Computed values

AlN, Be–vacancy pair moving on the Al sublattice, path: the lowest for long-range travel within one plane, charge -4
functional: r2SCAN meta-GGA
remark: the pair may not be bound; a rival form or path lies close; not checked against measurements
lowest principal component of the activation elastic dipole tensor, transition state minus the orientation average of the ground state (positive if the crystal expands): -10.6 eV
ΔP_2 (ΔP_1 ≤ ΔP_2 ≤ ΔP_3), principal values of the saddle-point elastic dipole minus the orientation-averaged ground-state dipole, positive = expansive: 5.2 eV
max. principal value of the migration dipole tensor, transition state minus orientational average of the ground state (> 0 for expansion): 5.6 eV

MnP-type NiSi [Pnma], F migration by the interstitial mechanism, path: the lowest for long-range travel along one line
functional: DFT (PBEsol)
remark: a rival form or path lies close; not checked against measurements
lowest principal component of the activation elastic dipole tensor, transition state minus the orientation average of the ground state (positive if the crystal expands): -12.0 eV
ΔP_2 (ΔP_1 ≤ ΔP_2 ≤ ΔP_3), principal values of the saddle-point elastic dipole minus the orientation-averaged ground-state dipole, positive = expansive: 0.6 eV
max. principal value of the migration dipole tensor, transition state minus orientational average of the ground state (> 0 for expansion): 3.5 eV

wurtzite BeO, F diffusing interstitially, path: the lowest for long-range travel within one plane, charge -1
functional: DFT (PBEsol)
remark: a rival form or path lies close; not checked against measurements
lowest principal component of the activation elastic dipole tensor, transition state minus the orientation average of the ground state (positive if the crystal expands): -3.4 eV
ΔP_2 (ΔP_1 ≤ ΔP_2 ≤ ΔP_3), principal values of the saddle-point elastic dipole minus the orientation-averaged ground-state dipole, positive = expansive: -2.0 eV
max. principal value of the migration dipole tensor, transition state minus orientational average of the ground state (> 0 for expansion): 12.2 eV

alpha-Ti [P63/mmc], Zr migration by the vacancy mechanism, path: the lowest for long-range travel, on Ti's site, paired with a vacancy of Ti
functional: r2SCAN meta-GGA
remark: a rival form or path lies close; the same calculation in PBEsol missed its lab check
lowest principal component of the activation elastic dipole tensor, transition state minus the orientation average of the ground state (positive if the crystal expands): -3.5 eV
ΔP_2 (ΔP_1 ≤ ΔP_2 ≤ ΔP_3), principal values of the saddle-point elastic dipole minus the orientation-averaged ground-state dipole, positive = expansive: -2.1 eV
max. principal value of the migration dipole tensor, transition state minus orientational average of the ground state (> 0 for expansion): 6.1 eV

cubic diamond (C), W diffusing interstitially, path: the lowest for long-range travel, charge 0
functional: DFT (PBEsol)
remark: a rival form or path lies close; the same calculation in r2SCAN missed its lab check
lowest principal component of the activation elastic dipole tensor, transition state minus the orientation average of the ground state (positive if the crystal expands): -34.0 eV
ΔP_2 (ΔP_1 ≤ ΔP_2 ≤ ΔP_3), principal values of the saddle-point elastic dipole minus the orientation-averaged ground-state dipole, positive = expansive: 22.1 eV
max. principal value of the migration dipole tensor, transition state minus orientational average of the ground state (> 0 for expansion): 36.1 eV

Rh, N diffusing interstitially, path: the lowest for long-range travel
functional: DFT (PBEsol)
remark: this method missed its lab check
lowest principal component of the activation elastic dipole tensor, transition state minus the orientation average of the ground state (positive if the crystal expands): -4.6 eV
ΔP_2 (ΔP_1 ≤ ΔP_2 ≤ ΔP_3), principal values of the saddle-point elastic dipole minus the orientation-averaged ground-state dipole, positive = expansive: 9.5 eV
max. principal value of the migration dipole tensor, transition state minus orientational average of the ground state (> 0 for expansion): 9.5 eV

rock-salt TiN [Fm-3m], He migration by the interstitial mechanism, path: the lowest for long-range travel
functional: r2SCAN meta-GGA
remark: not checked against measurements
lowest principal component of the activation elastic dipole tensor, transition state minus the orientation average of the ground state (positive if the crystal expands): -8.3 eV
ΔP_2 (ΔP_1 ≤ ΔP_2 ≤ ΔP_3), principal values of the saddle-point elastic dipole minus the orientation-averaged ground-state dipole, positive = expansive: 6.1 eV
max. principal value of the migration dipole tensor, transition state minus orientational average of the ground state (> 0 for expansion): 14.3 eV

β-Ga2O3 [C2/m, No. 12], H diffusing interstitially, path: the lowest for long-range travel along one line, charge +1
functional: DFT (PBEsol)
remark: not checked against measurements
lowest principal component of the activation elastic dipole tensor, transition state minus the orientation average of the ground state (positive if the crystal expands): -7.2 eV
ΔP_2 (ΔP_1 ≤ ΔP_2 ≤ ΔP_3), principal values of the saddle-point elastic dipole minus the orientation-averaged ground-state dipole, positive = expansive: -1.8 eV
max. principal value of the migration dipole tensor, transition state minus orientational average of the ground state (> 0 for expansion): 1.0 eV